{"compound": "cubic perovskite BaZrO₃", "method": "AMSET (on r2SCAN's bands)", "mobility of electrons in the photodiode [cm²/(V s)]": 47.7, "mobility of holes in the photodiode [cm²/(V s)]": 6.9}
{"compound": "monoclinic AgMgGaTe₃", "space_group": "Cc", "system": "wavelength: 213, thickness: 1200, diameter: 40, bias: 3, gap: HSE06, bands: semilocal", "method": "AMSET (on r2SCAN's bands)", "mobility of electrons in the photodiode [cm²/(V s)]": 527.3, "mobility of holes in the photodiode [cm²/(V s)]": 77.3}
{"compound": "YInN2", "space_group": "Pnma", "method": "AMSET (on r2SCAN's bands)", "mobility of electrons in the photodiode [cm²/(V s)]": 279.1, "mobility of holes in the photodiode [cm²/(V s)]": 38.8}
{"compound": "monoclinic InSbS", "space_group": "C2/m", "method": "AMSET (on HSE06's bands)", "mobility of electrons in the photodiode [cm²/(V s)]": 388.9, "mobility of holes in the photodiode [cm²/(V s)]": 55.9}
{"compound": "orthorhombic InS", "system": "wavelength: 405, thickness: 500, diameter: 20, bias: 1.2, gap: G0W0, bands: semilocal", "method": "AMSET (on r2SCAN's bands)", "mobility of electrons in the photodiode [cm²/(V s)]": 117.4, "mobility of holes in the photodiode [cm²/(V s)]": 70.8}
{"compound": "HfSiO4", "space_group": "I41/amd", "method": "AMSET (on r2SCAN's bands)", "mobility of electrons in the photodiode [cm²/(V s)]": 6.9, "mobility of holes in the photodiode [cm²/(V s)]": 8.1}
{"compound": "trigonal Sr₂Bi₂S₅", "space_group": "P-3m1", "method": "AMSET (on r2SCAN's bands)", "mobility of electrons in the photodiode [cm²/(V s)]": 11.7, "mobility of holes in the photodiode [cm²/(V s)]": 6.4}
{"compound": "monoclinic Ag₅BiO₄", "space_group": "P2₁/c", "system": "wavelength: 248, thickness: 2000, diameter: 50, bias: 3, gap: HSE06, bands: semilocal", "method": "AMSET (on r2SCAN's bands)", "mobility of electrons in the photodiode [cm²/(V s)]": 2.6, "mobility of holes in the photodiode [cm²/(V s)]": 3.5}